Computed values

| crystal | space group | theory | EFG Vzz (Rb) [×10²¹ V/m²] | Rb quadrupolar asymmetry parameter ηQ | unsigned quadrupole coupling constant (QCC) of Rb [MHz] | maximum rubidium nuclear quadrupole resonance (NQR) frequency [MHz] | EFG Vzz (F) [×10²¹ V/m²] | F quadrupolar asymmetry parameter ηQ |
|---|---|---|---|---|---|---|---|---|
| RbHgIrF6 | P312, No. 149 | r2SCAN meta-GGA | -2.38 | 0.00 | 7.68 | 3.84 | 13.1 | 0.75 |